Calculated properties

VIr3 in I4/mmm / DFT-r2SCAN / crystallographic density Dx: 18.80 g/cm^3 / average distance from each atom to its closest neighbor: 2.694 angstrom / unit-cell parameter a: 3.819 angstrom / c: 7.601 angstrom / average distance from the Ir site to its 12 nearest neighbors: 2.696 angstrom
RbO4Cl in P42/nmc / DFT-PBEsol / crystallographic density Dx: 2.936 g/cm^3 / average distance from each atom to its closest neighbor: 1.726 angstrom / unit-cell parameter a: 5.341 angstrom / c: 7.332 angstrom / average distance from the Rb site to its 12 nearest neighbors: 3.133 angstrom [observed: RbO4Cl (Pnma): density = 3.01 g/cm³]
Y2Hf2Co3 in R-3m / DFT-r2SCAN / crystallographic density Dx: 8.646 g/cm^3 / average distance from each atom to its closest neighbor: 2.668 angstrom / unit-cell parameter a: 4.311 angstrom / c: 25.47 angstrom / average Co-site bond length (first coordination sphere): 2.869 angstrom
Ag2Mn2AsS6 in No. 12, opposite spins on successive (100) layers / DFT-PBEsol / crystallographic density Dx: 4.636 g/cm^3 / average distance from each atom to its closest neighbor: 2.302 angstrom
Sc2GeSe in Fmmm / DFT-r2SCAN / crystallographic density Dx: 4.792 g/cm^3 / average distance from each atom to its closest neighbor: 2.722 angstrom / unit-cell parameter a: 7.783 angstrom / b-axis length: 11.01 angstrom / c: 15.62 angstrom
Sc2Ni2S7 in Fd-3m / DFT-r2SCAN / crystallographic density Dx: 3.730 g/cm^3 / average distance from each atom to its closest neighbor: 2.331 angstrom / unit-cell parameter a: 11.54 angstrom / average S-site bond length (first coordination sphere): 2.326 angstrom
calcium bismuth zirconium oxide CaBi2ZrO6 in No. 187 / DFT-HSE06 / crystallographic density Dx: 6.841 g/cm^3 / average distance from each atom to its closest neighbor: 2.158 angstrom / unit-cell parameter a: 3.780 angstrom / c: 12.66 angstrom / average distance from the Zr site to its 5 nearest neighbors: 2.099 angstrom
Ir-Mn compound IrMn7 in No. 225 / DFT-PBEsol (remark: doubtful) / crystallographic density Dx: 10.80 g/cm^3 / average distance from each atom to its closest neighbor: 2.503 angstrom / unit-cell parameter a: 7.079 angstrom / average distance from the Mn site to its 12 nearest neighbors: 2.503 angstrom
cesium cadmium lead oxide Cs2CdPbO4 in No. 1 / DFT-r2SCAN / crystallographic density Dx: 7.397 g/cm^3 / average distance from each atom to its closest neighbor: 2.402 angstrom / unit-cell parameter a: 7.073 angstrom / b-axis length: 7.888 angstrom / c: 9.333 angstrom
MnZn4Se4Te in No. 82 / DFT-HSE06 / crystallographic density Dx: 5.081 g/cm^3 / average distance from each atom to its closest neighbor: 2.499 angstrom / unit-cell parameter a: 9.221 angstrom / c: 5.842 angstrom / average distance from the Zn site to its 4 nearest neighbors: 2.518 angstrom
Nb2WS4Se2 in No. 187 / r²SCAN+D3(BJ) / crystallographic density Dx: 5.994 g/cm^3 / average distance from each atom to its closest neighbor: 2.489 angstrom / unit-cell parameter a: 3.321 angstrom / c: 19.02 angstrom / average distance from the Nb site to its 6 nearest neighbors: 2.468 angstrom
MgZrZn in P4/nmm / DFT-r2SCAN / crystallographic density Dx: 5.134 g/cm^3 / average distance from each atom to its closest neighbor: 2.856 angstrom / unit-cell parameter a: 3.121 angstrom / c: 12.02 angstrom / average distance from the Zr site to its 13 nearest neighbors: 3.143 angstrom
GaScB2O6 in No. 148 / DFT-r2SCAN / crystallographic density Dx: 4.134 g/cm^3 / average distance from each atom to its closest neighbor: 1.516 angstrom / unit-cell parameter a: 4.669 angstrom / c: 14.82 angstrom / average distance from the Sc site to its 6 nearest neighbors: 2.133 angstrom
Ag6PO5Br in F-43m / DFT-PBEsol / crystallographic density Dx: 6.719 g/cm^3 / average distance from each atom to its closest neighbor: 2.067 angstrom / unit-cell parameter a: 9.392 angstrom / average distance from the Ag site to its 3 nearest neighbors: 2.270 angstrom
SrLi4CS in No. 187 / DFT-r2SCAN / crystallographic density Dx: 2.157 g/cm^3 / average distance from each atom to its closest neighbor: 2.264 angstrom / unit-cell parameter a: 4.518 angstrom / average Li-site bond length (first coordination sphere): 2.746 angstrom
Mn-Fe-Ni-Pt compound Mn4Fe8NiPt in No. 5 / DFT-PBEsol (remark: doubtful) / crystallographic density Dx: 10.11 g/cm^3 / average distance from each atom to its closest neighbor: 2.416 angstrom / unit-cell parameter a: 4.303 angstrom / b-axis length: 17.42 angstrom / c: 4.303 angstrom / angle between the a and c axes of the conventional cell: 110.4 degrees
Mg3Al in I4/mmm / DFT-r2SCAN / crystallographic density Dx: 2.015 g/cm^3 / average distance from each atom to its closest neighbor: 3.070 angstrom / unit-cell parameter a: 4.366 angstrom / c: 8.636 angstrom / average distance from the Mg site to its 12 nearest neighbors: 3.076 angstrom
Li2LaNi in Cmcm / DFT-r2SCAN / crystallographic density Dx: 4.277 g/cm^3 / average distance from each atom to its closest neighbor: 2.680 angstrom / unit-cell parameter a: 3.758 angstrom / b-axis length: 9.688 angstrom / c: 9.021 angstrom / average distance from the Li site to its 12 nearest neighbors: 3.116 angstrom
Cr-Co-Cu compound CrCo5Cu2 in No. 139 / DFT-r2SCAN (remark: doubtful) / crystallographic density Dx: 8.759 g/cm^3 / average distance from each atom to its closest neighbor: 2.473 angstrom / unit-cell parameter a: 3.497 angstrom / c: 14.69 angstrom / average distance from the Co site to its 12 nearest neighbors: 2.512 angstrom
strontium cadmium phosphide Sr3Cd2P4 in No. 12 / DFT-PBEsol / crystallographic density Dx: 4.703 g/cm^3 / average distance from each atom to its closest neighbor: 2.678 angstrom / unit-cell parameter a: 15.86 angstrom / b-axis length: 4.305 angstrom / c: 6.829 angstrom / angle between the a and c axes of the conventional cell: 112.1 degrees
Si3Se4 in C2/m / DFT-r2SCAN / crystallographic density Dx: 4.494 g/cm^3 / average distance from each atom to its closest neighbor: 2.547 angstrom / unit-cell parameter a: 14.26 angstrom / b-axis length: 3.623 angstrom / c: 6.390 angstrom / angle between the a and c axes of the conventional cell: 116.4 degrees
lanthanum phosphide LaP2 in No. 225 / DFT-r2SCAN / crystallographic density Dx: 4.176 g/cm^3 / average distance from each atom to its closest neighbor: 2.960 angstrom / unit-cell parameter a: 6.836 angstrom / average distance from the P site to its 4 nearest neighbors: 2.960 angstrom [observed: LaP2 (high-temperature LaAs2 type, Cc): density = 4.86 g/cm³ (single crystal)]
niobium molybdenum boride NbMoB in No. 63 / DFT-r2SCAN / crystallographic density Dx: 8.584 g/cm^3 / average distance from each atom to its closest neighbor: 2.263 angstrom / unit-cell parameter a: 3.255 angstrom / b-axis length: 14.97 angstrom / c: 3.171 angstrom / average distance from the Nb site to its 6 nearest neighbors: 2.412 angstrom
Sc2Rh4ZnGe in R-3m / DFT-r2SCAN / crystallographic density Dx: 9.013 g/cm^3 / average distance from each atom to its closest neighbor: 2.652 angstrom / unit-cell parameter a: 4.369 angstrom / c: 21.38 angstrom / average distance from the Ge site to its 8 nearest neighbors: 2.655 angstrom